Simulation summary

According to TASK, BiLi (P4/mmm, no. 123) (remark: not checked against measurements) has a combined area of the spin-up and spin-down Fermi surfaces of 30.2 Å⁻², a ⟨v_F⟩ of 16.7 ×10⁵ m/s and a density of states at the Fermi level of 0.294 states/(eV atom).
At the r2SCAN level, Ru2MgSc3 (P4/mmm, no. 123) (remark: not checked against measurements) shows a combined area of the spin-up and spin-down Fermi surfaces of 24.9 Å⁻², a ⟨v_F⟩ of 5.57 ×10⁵ m/s and a density of states at the Fermi level of 0.574 states/(eV atom).